Computed values

When O migration toward the Al/Ir-terminated (110) face of IrAl from just beneath it (weakest-bound O_ads of 3 per cell (5.9 atoms nm⁻²), starting 2.15–4.3 Å below the surface and ending in the first 2.15 Å below it, both at minimum-energy sites, coadsorbates staying on the surface) is calculated with rev-vdW-DF2 (remark: not checked against measurements; a whole plane shifted sideways, so it may depend on the slab's size; the saddle leads to a state with another adatom moved), the rate prefactor (300 °C) is 6.5e+12 s⁻¹.